Computed values

According to r2SCAN on HSE06 geometries, a Niᵢ center in α-GaN (charge +1, spin 1/2, about Cs symmetry, nucleus: N with 4 Ga at 1.94 to 2.07 Å and 1 Ni at 1.98 Å, 1.98 Å from the atom with the most spin, mean of 2 alike) (remark: in a test radical the isotropic part was over 25% off the all-electron value) has an isotropic ¹⁴N hyperfine coupling a of 8.24 MHz and an axial ¹⁴N hyperfine coupling b (A∥ = a + 2b) of 2.75 MHz.